Computed values

Rb2LiRhF6 in No. 166 by r²SCAN shifted to the HSE06 gap => refractive index at 589 nm (E ⊥ c) 1.57, refractive index n in the crystallographic c direction at λ = 589 nm 1.58
CuAsF5 in No. 15 by r²SCAN+rVV10 shifted to the HSE06 gap => refractive index along the b axis at 589 nm 1.51, n (λ = 589 nm, E at 11° to a) 1.61, RI at 589 nm (21° from the c axis) 1.69
NaNd(SO4)2 in No. 2 by r²SCAN shifted to the HSE06 gap => RI at 589 nm (17° from the c axis) 1.64, n (λ = 589 nm, E at 8° to b) 1.65, n (λ = 589 nm, E at 12° to a) 1.69
SrCa2BiP in P4/mmm by r²SCAN+rVV10 shifted to the HSE06 gap => refractive index at 589 nm (E ⊥ c) 3.55, refractive index n in the crystallographic c direction at λ = 589 nm 3.78
C7H13BCl3NTi in No. 4 by r²SCAN+rVV10 shifted to the HSE06 gap => refractive index along the b axis at 589 nm 1.80, RI at 589 nm (25° from the c axis) 1.81, n (λ = 589 nm, E at 41° to a) 1.87
C6H16Cl2N2Pd in No. 9 by r²SCAN+rVV10 shifted to the HSE06 gap => refractive index along the b axis at 589 nm 1.72, principal refractive index at 589 nm (axis nearly normal to the ab plane) 1.74, n (λ = 589 nm, E at 9° to a) 1.80
Ba2ZnO3 in No. 15 by r²SCAN shifted to the HSE06 gap => RI at 589 nm (6° from the c axis) 1.95, principal refractive index at 589 nm (axis close to the bc-plane normal) 1.97, refractive index along the b axis at 589 nm 1.97
SrAlSi5O2N7 in P1 by r²SCAN shifted to the HSE06 gap => n (λ = 589 nm, E at 43° to b) 1.88, RI at 589 nm (45° from the c axis) 1.90, n (λ = 589 nm, E at 41° to a) 1.91
La[B(OH)4](SO4)·H2O in No. 2 by r²SCAN+rVV10 shifted to the HSE06 gap => RI at 589 nm (33° from the c axis) 1.57, n (λ = 589 nm, E at 37° to b) 1.59, n (λ = 589 nm, E at 24° to a) 1.60
Fr3MoH8 in No. 121 by r²SCAN shifted to the HSE06 gap => refractive index at 589 nm (E ⊥ c) 1.91, refractive index n in the crystallographic c direction at λ = 589 nm 1.90
GeV2I6 in No. 12 by r²SCAN+U+rVV10 shifted to the HSE06 gap => n (λ = 589 nm, E at 32° to a) 2.47, RI at 589 nm (48° from the c axis) 2.60, refractive index along the b axis at 589 nm 2.61
Ba4Bi2S in No. 12 by r²SCAN+rVV10 shifted to the HSE06 gap => refractive index along the b axis at 589 nm 3.00, RI at 589 nm (51° from the c axis) 3.43, n (λ = 589 nm, E at 26° to a) 3.54
SrPb2Br6 in No. 12 by r²SCAN shifted to the HSE06 gap with spin–orbit coupling => n (λ = 589 nm, E at 45° to a) 2.17, RI at 589 nm (42° from the c axis) 2.22, refractive index along the b axis at 589 nm 2.23
Lu2FeTiO6 in No. 2 by r²SCAN+U shifted to the HSE06 gap => RI at 589 nm (34° from the c axis) 2.23, n (λ = 589 nm, E at 32° to b) 2.26, principal refractive index at 589 nm (axis close to the bc-plane normal) 2.32
wurtsalt ZnZrN2 by r²SCAN shifted to the HSE06 gap => refractive index at 589 nm (E ⊥ c) 2.89, refractive index n in the crystallographic c direction at λ = 589 nm 2.67
RaSr2Y6O12 in No. 174 by r²SCAN shifted to the HSE06 gap => refractive index at 589 nm (E ⊥ c) 1.95, refractive index n in the crystallographic c direction at λ = 589 nm 1.98